Calculated properties

compound & symmetry & functional & remark & alloy formation enthalpy from the R3m parent compounds FeCo₂Ni and FePt₂Ni [meV per atom] \\
\hline
Fe2CoPt3Ni2 & R3m & EAM (force field) & doubtful: the cell and its end members may not have kept one structure & -19.80 \\